Calculated properties

At the r2SCAN shifted to the HSE06 gap level, the cerium tantalum niobium nitride Ce2TaNbN6 in No. 14 shows a refractive index for 589 nm light polarised parallel to the b-axis of 4.44, a principal refractive index at 589 nm (3° from a) of 4.81 and a 589 nm index of refraction with vibration direction nearly normal to (001) of 4.79. At the r2SCAN+rVV10 level, the cesium mercury tin iodide Cs2Hg2SnI4 in No. 139 shows an Im ε_inter at ħω = 0.5 eV of 0.01, an Im ε_inter at ħω = 0.75 eV of 19, an Im ε_inter at ħω = 1 eV of 10, an Im ε_inter at ħω = 1.25 eV of 2.9, an Im ε_inter at ħω = 1.5 eV of 1.2 and an Im ε_inter at ħω = 2 eV of 3.4. At the DFT (r2SCAN) level, tetragonal Mo2B in I4/mcm shows a L* value of 80, a CIELAB a* of -2, a CIE 1976 b* coordinate of 2 and a C* (CIELAB color) of 3. At the DFT (r2SCAN) level, Hf2CN in No. 166 shows a real part of the dielectric constant at a wavelength of 633 nm of -3.4 and a dielectric loss factor ε″ at 633 nm wavelength of 3.7. At the DFT (r2SCAN) level, YbAlPO in No. 26 shows a calculated minimum vertical gap between the valence and conduction bands of 0.19 eV and a calculated E_g^SOC of 0.00 eV. At the DFT (r2SCAN) level, the scandium iridium boride ScIrB4 in No. 55 shows an Im ε_inter at ħω = 0.5 eV of 31, an Im ε_inter at ħω = 0.75 eV of 23, an Im ε_inter at ħω = 1 eV of 26, an Im ε_inter at ħω = 1.25 eV of 23, an Im ε_inter at ħω = 1.5 eV of 12 and an Im ε_inter at ħω = 2 eV of 12. According to DFT (r2SCAN), BaAgGa2 intermetallic in No. 166 has a real part of the dielectric constant at a wavelength of 633 nm of -2.0 and a dielectric loss factor ε″ at 633 nm wavelength of 8.9. According to r2SCAN+rVV10, the plutonium tin chloride PuSnCl5 in No. 11 has a Pu 6d electron count per atom (filled states) of 1.8, a Pu 5f electron count per atom (filled states) of 5.2, an occupied Pu 5f band centre relative to the VBM of -0.65 eV, a Sn 5s electron count per atom (filled states) of 1.9, an occupied Sn 5s band centre relative to the VBM of -5.20 eV and a Sn 5p electron count per atom (filled states) of 1.3. According to r2SCAN+U, the lead nickel neptunium oxide Pb2NiNpO8 in No. 65 has an electron effective mass along the c axis of 1.1 m_0, an electron effective mass m_e* along the a direction of 1.5 m_0 and an electron effective mass along [010] of 3.8 m_0. At the DFT (r2SCAN) level, the nickel zinc germanide Ni2ZnGe2 in No. 164 shows a ΔE_f of -0.20 eV/atom. At the DFT (r2SCAN) level, the lanthanum magnesium iridium arsenide La2MgIr4As3 in No. 115 shows a bare Drude plasma energy of 3.06 eV, a lowest plasmon excitation energy of 16.03 eV, a solar absorptance at zero transmittance of 51 %, a T_lum (film thickness 10 nm) of 26 %, a hyperbolic spectral bandwidth Δ(ħω) of 0.00 eV and an average interband ε₂ between 800 and 2500 nm of 25. According to DFT (r2SCAN), VCrPd14 intermetallic in No. 123 has a calculated bandgap energy of 0.00 eV.